Cu2InO4Sc [P-3m1, no. 164]; DFT-LDA; energy of formation: -1.96 eV/atom
IrKS2 [R3m, no. 160]; HSE06 hybrid DFT; energy of formation: -0.88 eV/atom
TiMo2Ni9 [Fmmm]; BLYP (remark: doubtful: it includes the strain energy of another functional's geometry); energy of formation: -0.17 eV/atom
GePbSTe [Cm, no. 8]; r2SCAN meta-GGA; energy of formation: -0.31 eV/atom
Pt4Ti3 [I4/mmm, no. 139]; optB86b-vdW (remark: doubtful: it includes the strain energy of another functional's geometry); energy of formation: -0.83 eV/atom
MoSi2Ta3 [Cmmm, no. 65]; r2SCAN+SOC (remark: doubtful: it includes the strain energy of another functional's geometry); energy of formation: -0.25 eV/atom
CGe4Si2Sn [Pm, no. 6]; MS-B86bl (remark: doubtful: it includes the strain energy of another functional's geometry); energy of formation: 0.41 eV/atom
InAl2NAs2 [Cm]; r2SCAN meta-GGA; energy of formation: -0.53 eV/atom
GaLa2Te [P4/mmm, no. 123]; r2SCAN+rVV10; energy of formation: -1.17 eV/atom
Mg6NPSb2 [Fm-3m, no. 225]; DFT (PBEsol); energy of formation: -0.56 eV/atom
Al2CuSe4 [I-42m, no. 121]; DFT-LDA; energy of formation: -0.60 eV/atom
Cd2Sc [P6/mmm, no. 191]; BEEF-vdW; energy of formation: -0.20 eV/atom
GaLiS4Sn [I-4, no. 82]; DFT (PBEsol); energy of formation: -0.74 eV/atom
Al3InN2P2 [P3m1, no. 156]; HSE06 hybrid DFT; energy of formation: -0.44 eV/atom
Hf2SeTe [Imma, no. 74]; PET-OMAD-S (machine-learned potential) (remark: doubtful: it includes the strain energy of another functional's geometry); energy of formation: -0.97 eV/atom
Cu3In3Se8Si [P-4, no. 81]; PET-OMAD-S (machine-learned potential); energy of formation: -0.40 eV/atom
Al9NbTi2 [Fmmm, no. 69]; PET-MAD-S 1.6 (machine-learned potential); energy of formation: -0.45 eV/atom
AuCuGa2Te4 [I-42m, no. 121]; HSE06 hybrid DFT; energy of formation: -0.36 eV/atom
Mn2P [P4/nmm]; r2SCAN meta-GGA (remark: not the ground state; doubtful); energy of formation: -0.51 eV/atom
O2S3Sb2Sr2 [C2/m, no. 12]; r2SCAN+rVV10; energy of formation: -1.78 eV/atom
LaPt4Al3 [R-3m]; r2SCAN-L (remark: doubtful: it includes the strain energy of another functional's geometry); energy of formation: -1.10 eV/atom
NiCu [Pm-3m]; r2SCAN meta-GGA; energy of formation: 0.12 eV/atom
Al2In3P2Sb3 [R3m, no. 160]; SevenNet-0 (machine-learned potential); energy of formation: -0.18 eV/atom
GeInS3 [C2/m, no. 12]; optB86b-vdW (remark: doubtful: it includes the strain energy of another functional's geometry); energy of formation: -0.48 eV/atom
NiSiTa [P-6m2, no. 187]; OFR2; energy of formation: -0.51 eV/atom
AgIn [P4/nmm]; DFT (PBEsol); energy of formation: 0.02 eV/atom
Al2As2InSb [Cm, no. 8]; HSE06 hybrid DFT; energy of formation: -0.39 eV/atom
Ge2S3Te [P3m1]; DFT-LDA (remark: doubtful: it includes the strain energy of another functional's geometry); energy of formation: -0.23 eV/atom
K2Li4LaAcAs4 [C2/m]; DFT (PBEsol); energy of formation: -0.90 eV/atom
TiNiB4 [Cmmm]; HSE06 hybrid DFT (remark: doubtful: it includes the strain energy of another functional's geometry); energy of formation: -0.47 eV/atom
AuHf2Pd [Fm-3m, no. 225]; TM; energy of formation: -0.46 eV/atom
K3RbS2 [P-4m2, no. 115]; DFT-LDA (remark: doubtful: it includes the strain energy of another functional's geometry); energy of formation: -1.15 eV/atom